Q: What does CCSD(T)-corrected RPA+rSE//r2SCAN+rVV10 give for InMe3 adsorbed on Si(100)-(2×1), with one Cl on each dimer atom (adsorbed without dissociation, 0.85/nm²) (remark: not checked against measurements; at best metastable, as a reacted form is lower in r2SCAN+rVV10)?
A: The adsorption energy (negative if bound) is -0.40 eV.

Task: estimate the RPBE-D3//r2SCAN+rVV10 result for SiMe3(NHSiMe3) adsorbed on α-quartz SiO2(0001) with 9.7 geminal silanols per nm² (adsorbed without dissociation, 0.70/nm²) (remark: the same calculation in r2SCAN+rVV10 missed its lab check).
Answer: adsorption energy (negative if bound) -0.67 eV